Computed values

compound & space group & system & theory & remark & result \\
\hline
argutite (GeO2) & - & oxygen-site vacancy, charge +1, spin 1/2, about C2v symmetry, nucleus: Ge with 6 O at 1.87 to 1.95 Å, 3.41 Å from the atom with the most spin & DD-PBE0 on HSE06 geometries & this charge is never the stable one & e²qQ/h of ⁷³Ge 18.1 MHz; net unpaired spin inside the atomic Voronoi polyhedron 0.018 electrons \\
4H-SiC & - & carbon self-interstitial, ground-state structure at each charge state q & DFT-r2SCAN & the spin is unsure; not checked against measurements & donor level (1+/0) above Ev 1.08 eV; d(ET − EV)/dp, +1/0 level 8 meV/GPa; pressure coefficient of EC − ε(+1/0) -6 meV/GPa \\
the gas-phase reaction Zn(vinyl)Cl → ZnHCl + C2H2 & - & - & ωB97M(2)//PBE0-D3(BJ) & not checked against measurements & single-step barrier height in enthalpy at 298 K 257.8 kJ mol⁻¹ \\
a free-standing (010) film of 8 cation layers cut from antipolar orthorhombic (Pbca) ZrO2 & - & indexed on a 10.1 × 5.3 × 5.1 Å cell, bare & r2SCAN+rVV10 & not checked against measurements & average bond distance in metal layer 1 counting inward from the surface (mean of top and bottom) 2.061 angstrom; average bond distance in metal layer 2 counting inward from the surface (mean of top and bottom) 2.141 angstrom; average bond distance in metal layer 3 counting inward from the surface (mean of top and bottom) 2.149 angstrom; average bond distance in metal layer 4 counting inward from the surface (mean of top and bottom) 2.150 angstrom \\
the reaction BHOC(CH3)(CHC(CH3)(O))* → BOC(CH3)(CHC(CH3)(O))* + H* on Ru(0001) & - & - & optB88-vdW//rev-vdW-DF2 & not checked against measurements & surface reaction energy ΔE, each adsorbate in its own cell 0.02 eV \\
α-quartz SiO2 & - & nitrogen interstitial & DFT-HSE06 & a lower state may be missing; the carriers may be the host's own; a charge may not be stable; the host's gap may be too narrow; this method missed its lab check & triple donor level (3+/2+) above Ev 0.42 eV; triple donor level (3+/2+) below Ec 7.40 eV \\
cleavage of hydrogen from surface-bound CH3OH, with CH2OH and H both staying adsorbed, on NbSi2(10-12) terminated by silicon & - & - & optB88-vdW//rev-vdW-DF2 & the same calculation in rev-vdW-DF2 missed its lab check & forward barrier Ea,fwd, referenced to the adsorbed reactant 1.32 eV; transition-state level on the energy profile, with the gas-phase reactant as zero 0.70 eV \\
InGaZnO4 in the amorphous phase & - & In atom (neighbours O at 2.08, 2.09, 2.13, 2.26 and 2.27 Å; nearest metal Zn at 3.10 Å; 2.35 Å from the defect) at an O vacancy (charge +1; the missing O was bonded to 3 In and 1 Zn; nearest metals In at 2.1 Å, In at 2.3 Å, In at 2.4 Å, Zn at 2.4 Å and Zn at 3.0 Å) & LAK on r2SCAN geometries & a learned potential made the glass; it may ionize in a larger cell; this form is never the stable one in HSE06 & s-projected atomic spin population (PAW sphere) 0.010 electrons; p-orbital spin population in the atom's PAW sphere 0.001 electrons; on-site d spin population (PAW sphere) 0.001 electrons \\
amorphous Ta2O5 with a surface OH density of 4.7 nm⁻² & - & band of the bend of OH bonded to two Ta (the higher in wavenumber of 2 such; one mode per cell), lateral cell size 1.3 nm² & rev-vdW-DF2 & not checked against measurements; one small patch, and a learned potential made the glass & IR intensity per cell with the field normal to the surface 6.4 km/mol \\
H-covered Si(110) & - & neutral Sn atom on Si's site, 1.25 nm² cell & r2SCAN+rVV10 & its k-points omit Γ, so the gap may be too wide & computed gap of the thin slab with its surface states (with Sn in the top atomic layer) 1.50 eV; computed gap of the thin slab with its surface states (with Sn in the second atomic layer) 1.50 eV \\
hexagonal titanium aluminum carbide (Ti2AlC) & P63/mmc & O bound to the C vacancy, O coordinated by 6 Ti & DFT-r2SCAN & not checked against measurements & Eb of interstitial O to the vacancy (no ZPE, Eb > 0 for attraction) 2.97 eV; interstitial O–vacancy binding energy including zero-point energy (positive = attractive) 2.96 eV \\
P42/nmc-phase ZrO2 whose cation sites are 12.5% Tm and whose O sites are 3.12% vacant, the vacancies compensating the dopant & - & fully relaxed, single Zr28Tm4O62 SQS & r2SCAN+rVV10 & not checked against measurements & tr(ε∞)/3 4.96 \\
gas-phase reaction e + CF2BrI → CF2Br + I⁺ + 2e & - & - & PBE0-D3(BJ)//ωB97X-D3(BJ) & - & Eth (thermochemical, 0 K) 12.35 eV \\
amorphous In-Zn oxide (In:Zn = 1:2) & - & metal atom (of those within 4 Å) whose 1s level changes most at an O vacancy (charge +2) & r2SCAN ΔSCF & not checked against measurements; a learned potential made the glass; without the cell's charged background, about 0.2 eV higher per unit of positive charge; some sites include a lasting rearrangement of the glass & mean Zn 2p core-level binding-energy shift over 4 Zn sites (relative to the Zn mean in the defect-free film) 0.77 eV; Zn 2p BE shift vs. the defect-free film's Zn mean (lowest of 4 Zn sites) 0.59 eV; Zn 2p BE shift vs. the defect-free film's Zn mean (highest of 4 sites occupied by Zn) 1.12 eV \\
organosilicate glass (SiCOH) with one methyl group to three Si (modelled as Si30C10O55H30) & - & reaction Si-O + H2 → Si-H + H-O of one molecule with one Si-O bond, lowest found in a search over such bonds & r2SCAN on r2SCAN+rVV10 geometries & barely checked against measurements; the glass is a bond-switching model; probably about 0.2 eV too low, to judge by coupled cluster on molecules & saddle-point energy (isolated molecule + pristine glass taken as zero) 2.20 eV \\
pseudomorphic Ge on Si(001) & - & Ge atom (bonded to 4 Ge at 2.42 Å; 2.2 Å into the Ge from the interface) in a stack & DFT-HSE06 & one small model of the interface & IAO-derived net atomic charge q(Ge) in the ground state 0.00 e \\
decomposition of adsorbed Ta(NH2)F to adsorbed Ta(NH2) and adsorbed F on the nitrogen-terminated (10-11) face of ε-TaN & - & - & RPBE//rev-vdW-DF2 & this method puts whole depositions too far uphill & surface reaction energy ΔE, each adsorbate in its own cell 0.45 eV \\
gas-phase reaction SiMe3(OMe) → SiMe2(OMe) + Me & - & - & r2SCAN-D4//PBE0-D3(BJ) & - & enthalpy of bond dissociation at 298 K 359.8 kJ mol⁻¹ \\
amorphous Al2O3 with 7.2 OH per nm² & - & F atom (bonded to Si; F-Si 1.63 Å) of intact adsorbed SiF4, coverage 0.90 per nm² & HSE06 ΔSCF on r2SCAN+rVV10 geometries & not checked against measurements; one small patch, and a learned potential made the glass; the surface is metastable, as it has a lower form; a bond of the surface opens & F 1s BE shift (reference: F attached to Si in SiF4 vapor) -3.35 eV \\
a-InGaZnO (In:Ga:Zn = 1:4:1) with one O atom replaced by N & - & O site with Ga–O = 1.91 Å, Zn–O = 1.92 Å and In–O = 2.44 Å before defect formation & HISS & a learned potential made the glass; not checked against measurements, and a related check on crystals missed; a single hole may be bound too weakly; one site in one model & effective correlation energy U 0.13 eV \\
H-terminated Si(100)-(2×1) (one H per dimer atom) & - & etch step (*Si)2(*SiH)SiH + H(g) → (*Si)(*SiH)SiH2 + *Si (H• breaking the Si-Si back bond; doped with P; P in place of a subsurface Si, two bonds from the site), periodic slab with a lateral area of 1.18 nm² & HSE06-D3(BJ)//r2SCAN+rVV10 & a state is metallic, and so sensitive to the k-mesh; its electronic state is in doubt; its k-points omit Γ, so the gap may be too wide & computed band gap of the thin slab before the reaction step, including surface states 0.00 eV \\
aqueous Si(OH)2O(SiH2O)2 + H3PO4 ring-opening reaction (Si–O scission at Si(OH)2-O, cluster model of strained SiO2) & - & 1 M etchant, 3 more waters treated explicitly, associative channel & ωB97M-V/SMD//B3LYP-D4 & this method missed its lab check & electronic energy of the reactant complex relative to the isolated reactants -51.2 kJ mol⁻¹; electronic energy of transition state 1 (silicon–oxygen bond formation) referenced to the infinitely separated reactants -8.1 kJ mol⁻¹; electronic energy of adduct IM1 with respect to the separated reactants -24.2 kJ mol⁻¹; electronic energy of the second transition state (hydrogen transfer) with respect to the isolated reactants -10.6 kJ mol⁻¹; electronic energy change on forming the second intermediate (an adduct) from the isolated reactants -25.6 kJ mol⁻¹; electronic energy of the third transition state relative to the separated reactants (Si-O breaks and 2 H transfers) 14.7 kJ/mol \\
NH2/NH-terminated amorphous Si3N4 (4.3 NH2/nm², 4.3 NH/nm²) & - & reaction RuO4 → RuO4* (in which the surface's Si-N bond parts) at a full inhibitor layer of benzotriazole (bound by benzotriazole + NH2* → C6H4N3* + NH3; 3.4 per nm²), less one molecule per cell,, lateral cell area: 1.16 nm² & rev-vdW-DF2//r2SCAN+rVV10 & not checked against measurements; from a constrained structure, not a true saddle; its edge-sharing tetrahedra may be unusually reactive; one patch of a glass that a learned potential made; the slab has a lower form & TS energy relative to separated reactants 3.89 eV; activation barrier from the adsorbed state 4.46 eV; increase in TS energy caused by the inhibitor, relative to the uninhibited surface, each at its best site 3.56 eV \\
monoclinic HfO2 & - & fluorine interstitial paired with oxygen-site nitrogen, charge -1, spin 1/2, on the O site with 3 Hf at a mean 2.08 Å, about C1 symmetry, nucleus: Hf with 6 O at 2.07 to 2.31 Å, 1 N at 2.10 Å and 1 F at 2.25 Å, 2.1 Å from the atom with the most spin & r2SCAN on HSE06 geometries & this charge is never the stable one; the isotropic part lacks core polarization & isotropic hyperfine coupling constant of ¹⁷⁷Hf 1.42 MHz; b(¹⁷⁷Hf) in A∥ = a + 2b 2.26 MHz \\
cubic Al2Ca intermetallic & Fd-3m & randomly distributed Al vacancies, mean over directions with stationary atoms, defect-to-lattice-site ratio 5.9:100, or 9% of the aluminum positions & PBEsol + Kubo-Greenwood & not checked against measurements & ρ_res 56.3 micro-ohm cm; residual electrical resistivity normalized by defect concentration 9.6 μΩ cm per % of sites \\
the gas-phase dissociation SiCl2(OtBu)⁺ → SiCl2 + OtBu⁺ (rearranged) & - & - & ωB97M-V//ωB97X-D3(BJ) & not checked against measurements & energy of dissociation at 0 K 1.96 eV \\
pristine AlN (10-10) facet & - & surface Al atom (bonded to 3 N, and to C of the adsorbate; 0.1 Å below the adsorbate-free surface's top heavy atom) beside reacted SiMe3Cl (split into C3H9Si (on Al and N) and Cl (on Al)), 1.08 nm⁻² coverage & r2SCAN on r2SCAN+rVV10 geometries & other products may be lower & Bader charge on Al in the ground state 2.39 e; Bader charge on core-ionised Al, counting the hole's positive charge 2.63 e \\
6-cation-layer free-standing (100) slab of α-PbO2-structured TiO2 (Pbcn) & - & Miller indices referred to a 4.5 × 5.5 × 4.9 Å cell, clean surface & r2SCAN+rVV10 & not checked against measurements & size of the in-plane polar shift between the cation and anion sublattices in the middle of the film 0.023 angstrom; absolute value of the out-of-plane polar displacement u_OOP (cations relative to anions, slab centre) 0.000 angstrom \\
amorphous InGaZnO_x (In/Ga/Zn molar ratio 3/1/2) & - & O atom (bonded to 1 In, 1 Ga and 1 Zn; 2.92 Å from the defect) at an O vacancy holding one H (charge +1; as H on metal; the missing O was bonded to 1 In and 3 Zn; nearest metals Zn at 2.0 Å, In at 2.1 Å, Zn at 2.4 Å, Zn at 2.5 Å and Zn at 3.4 Å) & DFT-r2SCAN & not checked against measurements; a learned potential made the glass; without the cell's charged background, about 0.2 eV higher per unit of positive charge; with the core hole its sign may differ & O 1s XPS binding energy shift (initial-state approximation) referenced to the mean of all O sites in the defect-free film -0.25 eV; initial-state oxygen 1s core-electron binding energy minus that of the same atom without the defect 0.18 eV \\
CHCHCHCH(C)O/Mo(111) adsorption system & - & - & rev-vdW-DF2 & this method missed its lab check & formation energy (gas-phase references: CH4, H2O, H2) 3.48 eV \\
B3 AlAs & - & tantalum interstitial & DFT-HSE06 & a lower state may be missing; this method missed its lab check on levels & PL FWHM (300 K, hole capture, initial charge +1) 0.26 eV \\
S substituting for Al at the Σ7 (321)[-111] symmetric tilt grain boundary in CsCl-type RuAl & - & energetically preferred site, 1.00 nm² of boundary area per solute atom & DFT-r2SCAN & - & nearest Ru neighbour distance from the S solute 2.24 angstrom; nearest Al neighbour distance from the S solute 2.74 angstrom; S solute charge from Bader analysis -0.64 e; Voronoi cell volume of the S solute 11.6 Å³ \\